Calculated properties

ordered Cs0.6Rb0.4I (C2/m, monoclinic) by r2SCAN shifted to the HSE06 gap+SOC -> onset of direct absorption at 1 per μm 4.68 eV, theoretical onset above band gap 0.05 eV, onset of direct absorption at 10 per μm 5.26 eV, direct absorption at 589 nm 0.00 per μm, efficiency of an ideal solar cell 0.5 μm thick by direct absorption 0.0 %